At the LDA level, ZrLiKF6 (P312) (remark: doubtful) shows a hole conductivity effective mass (directional harmonic mean) of 6.055 m₀. According to rev-vdW-DF2, Sn4Ca2SeS5 (Cmmm) has a hole conductivity effective mass (directional harmonic mean) of 0.233 m₀.